{"formula": "Si dangling bond (backed by three N) near the interface of SiO2 on Si3N4 (model 2)", "case": "5.4 Å into the amorphous Si3N4 from interface 1, Fermi level at the VBM of amorphous Si3N4, against H2 molecules", "xc": "HSE06 hybrid DFT", "remark": "one site in one model; the defect moves or rebonds away from this site; not checked against measurements", "formation energy of the defect in charge state -1 relative to the same site passivated by hydrogen [eV]": 2.70}
{"formula": "SiO2 on Si(001) under 1.5% biaxial tension", "case": "Si dangling bond (backed by three Si, a centre of the Pb family) near the interface, depth 0.9 Å in Si at interface 1, E_F at the Si valence-band maximum, relative to isolated H2 molecules", "xc": "r2SCAN meta-GGA", "remark": "one site in one model; not checked against measurements", "formation energy of the defect in charge state +1 relative to the same site passivated by hydrogen [eV]": 1.42, "formation energy of the defect in charge state 0 relative to the same site passivated by hydrogen [eV]": 1.12, "formation energy of the defect in charge state -1 relative to the same site passivated by hydrogen [eV]": 1.66}
{"formula": "a Si dangling bond (backed by three O) near the interface of nitrided SiO2 on Si0.75Ge0.25(110) strained to Si", "case": "6.1 Å into the amorphous SiO2 from interface 1, Fermi level at the VBM of Si0.75Ge0.25, against H2 molecules", "xc": "r2SCAN meta-GGA", "remark": "one site in one model; not checked against measurements", "formation energy of the defect in charge state +1 relative to the same site passivated by hydrogen [eV]": 2.05, "formation energy of the defect in charge state 0 relative to the same site passivated by hydrogen [eV]": 1.88}
{"formula": "O dangling bond backed by one Al near the amorphous Al2O3/monolayer MoS2 interface", "case": "0.3 Å into the amorphous Al2O3 from interface 2, Fermi level at the VBM of monolayer MoS2, against H2 molecules", "xc": "HSE06+D3(BJ)", "remark": "one site in one model; includes a wider rearrangement of the stack; the carrier is trapped on other atoms nearby; not converged with the cell's size; not checked against measurements", "formation energy of the defect in charge state 0 relative to the same site passivated by hydrogen [eV]": 2.71}
{"formula": "a Ge dangling bond (backed by three Ge) near the interface of GeO2 on Ge(001)", "case": "1.4 Å into the Ge from interface 2, Fermi level at the VBM of Ge, against H2 molecules", "xc": "r2SCAN meta-GGA", "remark": "one site in one model; not checked against measurements", "formation energy of the defect in charge state +1 relative to the same site passivated by hydrogen [eV]": 0.96, "formation energy of the defect in charge state 0 relative to the same site passivated by hydrogen [eV]": 0.50, "formation energy of the defect in charge state -1 relative to the same site passivated by hydrogen [eV]": 0.42}
{"formula": "threefold-coordinated Si atom with one dangling bond and three N neighbours, near the interface between Si3N4 and the polar faces of Al0.25Ga0.75N", "case": "1.0 Å into the amorphous Si3N4 from interface 2, the N face, (000-1), of Al0.25Ga0.75N against Si3N4, Fermi level at the VBM of Al0.25Ga0.75N, against H2 molecules", "xc": "HISS", "remark": "one site in one model; not checked against measurements", "formation energy of the defect in charge state +1 relative to the same site passivated by hydrogen [eV]": -1.81, "formation energy of the defect in charge state 0 relative to the same site passivated by hydrogen [eV]": 1.77, "formation energy of the defect in charge state -1 relative to the same site passivated by hydrogen [eV]": 5.79}
{"formula": "near-interface Ga dangling bond with three N back-bonds at HfO2/GaN(0001)", "case": "HfO2/Ga-polar GaN(0001) interface 1, 0.7 Å away on the GaN side, E_F = E_V(GaN), relative to H2 molecules", "xc": "HISS", "remark": "one site in one model; not checked against measurements", "formation energy of the defect in charge state +1 relative to the same site passivated by hydrogen [eV]": -2.02, "formation energy of the defect in charge state 0 relative to the same site passivated by hydrogen [eV]": 1.33, "formation energy of the defect in charge state -1 relative to the same site passivated by hydrogen [eV]": 5.17}
{"formula": "germanium dangling bond with two Ge neighbors and one O neighbor, near the interface between Ge(001) and Al2O3", "case": "0.2 Å into the Ge from interface 2, the lower (001) face of Ge against Al2O3, Fermi level at the VBM of Ge, against H2 molecules", "xc": "HSE06 hybrid DFT", "remark": "one site in one model; not checked against measurements", "formation energy of the defect in charge state +1 relative to the same site passivated by hydrogen [eV]": 0.26, "formation energy of the defect in charge state 0 relative to the same site passivated by hydrogen [eV]": 0.62, "formation energy of the defect in charge state -1 relative to the same site passivated by hydrogen [eV]": 0.77}
{"formula": "silicon dangling bond with three carbon back bonds near the interface between SiO2 and the polar surfaces of 4H-SiC", "case": "0.8 Å into the 4H-SiC from interface 1, the Si face, (0001), of 4H-SiC against SiO2, Fermi level at the VBM of 4H-SiC, against H2 molecules", "xc": "r2SCAN meta-GGA", "remark": "one site in one model; not checked against measurements", "formation energy of the defect in charge state +1 relative to the same site passivated by hydrogen [eV]": 0.04, "formation energy of the defect in charge state 0 relative to the same site passivated by hydrogen [eV]": 1.31, "formation energy of the defect in charge state -1 relative to the same site passivated by hydrogen [eV]": 3.98}
{"formula": "Si₂Ge-back-bonded Ge dangling bond near the interface of SiO2 with strain-free Si0.5Ge0.5(001)", "case": "0.9 Å into the Si0.5Ge0.5 from interface 1, Fermi level at the VBM of Si0.5Ge0.5, against H2 molecules", "xc": "r2SCAN meta-GGA", "remark": "one site in one model; not checked against measurements", "formation energy of the defect in charge state 0 relative to the same site passivated by hydrogen [eV]": 0.97, "formation energy of the defect in charge state -1 relative to the same site passivated by hydrogen [eV]": 1.06}
{"formula": "a Ga dangling bond (backed by three As) near the interface of Al2O3 on In0.5Ga0.5As(110)", "case": "0.8 Å into the In0.5Ga0.5As from interface 2, the lower (110) face of In0.5Ga0.5As against Al2O3, Fermi level at the VBM of In0.5Ga0.5As, against H2 molecules", "xc": "HISS", "remark": "one site in one model; not checked against measurements", "formation energy of the defect in charge state +1 relative to the same site passivated by hydrogen [eV]": -0.57, "formation energy of the defect in charge state 0 relative to the same site passivated by hydrogen [eV]": 0.86, "formation energy of the defect in charge state -1 relative to the same site passivated by hydrogen [eV]": 2.39}